At the r2SCAN level, Ti4Zn2O (Fd-3m) shows a shear modulus μ of 72.2 GPa, an E-modulus of 187 GPa, a Poisson's ratio ν of 0.29, a density of 5.84 g/cm^3, a hydrostatic bulk modulus of 151 GPa and a universal anisotropic index of 0.42.

According to r²SCAN+rVV10, Cs3Ce2BiTe6 (C2/m) has an electron effective mass along [010] of 36 m₀ and an electron m* (∥ a) of 47 m₀.

According to r2SCAN, CoCrS3 (P21/m) has a first-order pressure coefficient of the electronic gap of -52.5 meV/GPa, a calculated hydrostatic deformation potential of the gap (dE_g/dlnV) of 3.82 eV, a calculated volume deformation potential of the minimum direct band gap of 2.06 eV, a relative change in magnetic moment per unit volumetric strain, (dM/M)/(dV/V) of 0.35 and a hydrostatic bulk modulus of 72.7 GPa.

According to r2SCAN, BaMo2O4(PO4)2 (P21/c) has a main component Vzz of the EFG tensor at Ba of -7.84 ×10²¹ V/m², a quadrupole asymmetry parameter for barium of 0.83, a magnitude of CQ(Ba) of 44.8 MHz, a highest pure quadrupole resonance frequency of barium of 24.8 MHz, a main component Vzz of the EFG tensor at Mo of -9.86 ×10²¹ V/m² and a quadrupole asymmetry parameter for molybdenum of 0.78.